Calculated properties

Formula & Space group & System & Theory & Remark & Result & measured \\
\hline
NbRuCo$_{4}$ & F$\bar{4}$3m & (111)-plane biaxial strain: +1.5% & TM & - & electronic DOS in a window of about ±0.2 eV centered on the Fermi energy 1.070 states/eV per atom; spin polarisation in the vicinity of the Fermi level -45.51 %; largest atomic spin magnetic moment 1.603 μB & - \\
AgCu$_{4}$NiSn$_{2}$ & Pm & (010)-plane biaxial strain: +2% & PBEsol & - & electronic DOS in a window of about ±0.2 eV centered on the Fermi energy 0.395 states/eV per atom; strain-induced change in total energy 5.270 meV per atom; average in-plane stress (σ$_{xx}$ + σ$_{yy}$)/2 (tensile > 0) 2.910 GPa & - \\
TiO (titanium(II) oxide) & P$\bar{6}$2m & - & GFN1-xTB (tight binding) & - & electronic DOS in a window of about ±0.2 eV centered on the Fermi energy 0.833 states/eV per atom & - \\
Ti$_{2}$ScN & R$\bar{3}$m & at the lattice parameters of Ti$_{2}$GaN & PBEsol+SOC & - & electronic DOS in a window of about ±0.2 eV centered on the Fermi energy 0.953 states/eV per atom & - \\
MnAl (manganese aluminum) & P4/mmm & ε_[001] = -1.5%, uniaxial & MS-PBEl & - & electronic DOS in a window of about ±0.2 eV centered on the Fermi energy 0.491 states/eV per atom; average Fermi velocity 5.045 10⁵ m/s; spin polarisation in the vicinity of the Fermi level -41.66 %; largest atomic spin magnetic moment 2.552 μB; strain-induced change in total energy 1.767 meV per atom; uniaxial stress (tension positive) -2.203 GPa & unstrained MnAl (τ, P4/mmm): ordered moment = 1.94 μB (for Mn) \\
La$_{2}$Rh$_{4}$NiAs$_{3}$ & P$\bar{4}$m2 & - & HSE06 & - & electronic DOS in a window of about ±0.2 eV centered on the Fermi energy 0.357 states/eV per atom & - \\
ordered Mg$_{0.25}$Zn$_{0.75}$Co & P4/mmm & - & optB86b-vdW & - & electronic DOS in a window of about ±0.2 eV centered on the Fermi energy 1.519 states/eV per atom; spin polarisation in the vicinity of the Fermi level -77.26 %; largest atomic spin magnetic moment 1.175 μB & - \\
TaPdHg$_{2}$ & P4/mmm & at the lattice parameters of ZrPdHg$_{2}$ & AM05 & - & electronic DOS in a window of about ±0.2 eV centered on the Fermi energy 1.058 states/eV per atom & - \\
ZnNi5 & P-62m & - & MS-B86bl & - & electronic DOS in a window of about ±0.2 eV centered on the Fermi energy 1.168 states/eV per atom; spin polarisation in the vicinity of the Fermi level -64.20 %; largest atomic spin magnetic moment 0.556 μB & - \\
tetragonal yttrium dicarbide & - & sheared by +1.8% between the [100] and [001] axes & LDA & - & electronic DOS in a window of about ±0.2 eV centered on the Fermi energy 0.259 states/eV per atom; average Fermi velocity 9.271 10⁵ m/s & - \\
Hf$_{3}$Zr$_{3}$CoBi$_{2}$ & P$\bar{6}$2m & - & AM05 & - & electronic DOS in a window of about ±0.2 eV centered on the Fermi energy 0.729 states/eV per atom & - \\
Ta$_{2}$TiSiC$_{4}$ & P3m1 & - & AM05 & - & electronic DOS in a window of about ±0.2 eV centered on the Fermi energy 0.451 states/eV per atom & - \\
Hf$_{2}$PtNiSi$_{4}$ & Pm & - & r2SCAN & - & electronic DOS in a window of about ±0.2 eV centered on the Fermi energy 0.256 states/eV per atom & - \\
Ti$_{5}$Mo$_{4}$ & P$\bar{3}$m1 & (10$\bar{1}$0)-plane biaxial strain: -1.2% & r2SCAN+SOC & - & electronic DOS in a window of about ±0.2 eV centered on the Fermi energy 1.075 states/eV per atom & - \\
TiMnCo$_{6}$ & P4/mmm & biaxially strained by +1.5% in the (001) plane, cell otherwise fixed & LDA & - & electronic DOS in a window of about ±0.2 eV centered on the Fermi energy 1.247 states/eV per atom; largest atomic spin magnetic moment 1.448 μB; spin polarisation in the vicinity of the Fermi level 23.43 % & - \\
infinite-layer SrCuO2 & P4/mmm & -0.75% uniaxial strain along [001] & HISS & - & electronic DOS in a window of about ±0.2 eV centered on the Fermi energy 0.135 states/eV per atom; strain-induced change in total energy 0.398 meV per atom; uniaxial stress (tension positive) -1.361 GPa & - \\
Pt2CuAl & P4/mmm & - & PBEsol & - & electronic DOS in a window of about ±0.2 eV centered on the Fermi energy 0.184 states/eV per atom; average Fermi velocity 6.044 10⁵ m/s & - \\
Sc$_{2}$PdNi$_{3}$Al$_{2}$ & P3m1 & - & PBEsol & doubtful: the average over energy may be far from the value at the Fermi level itself, and can even change the other way & electronic DOS in a window of about ±0.2 eV centered on the Fermi energy 0.716 states/eV per atom & - \\
GaBiS$_{4}$ & Cmmm & - & AM05 & - & electronic DOS in a window of about ±0.2 eV centered on the Fermi energy 0.694 states/eV per atom & - \\
Sc$_{2}$Rh$_{4}$Pd$_{2}$B & I4/mmm & - & PBEsol & - & electronic DOS in a window of about ±0.2 eV centered on the Fermi energy 0.838 states/eV per atom; shear modulus (VRH average) 82.88 GPa; polycrystalline Young's modulus (Hill) 219.0 GPa; C$_{11}$ 343.1 GPa; C$_{12}$ 119.8 GPa; C$_{13}$ 154.6 GPa & - \\
Ti3Sn & Cmcm & - & vdW-DF-cx & - & electronic DOS in a window of about ±0.2 eV centered on the Fermi energy 0.974 states/eV per atom & - \\
ScV$_{2}$Ga$_{4}$ & I4/mmm & at a pressure of 8 GPa & r2SCAN & - & electronic DOS in a window of about ±0.2 eV centered on the Fermi energy 0.441 states/eV per atom & - \\
α′-Ag$_{3}$In & Pm$\bar{3}$m & - & LAK & - & electronic DOS in a window of about ±0.2 eV centered on the Fermi energy 0.283 states/eV per atom; average Fermi velocity 13.12 10⁵ m/s & - \\
ScAl$_{2}$Ga$_{6}$ & P6/mmm & - & vdW-DF-cx & - & electronic DOS in a window of about ±0.2 eV centered on the Fermi energy 0.435 states/eV per atom & - \\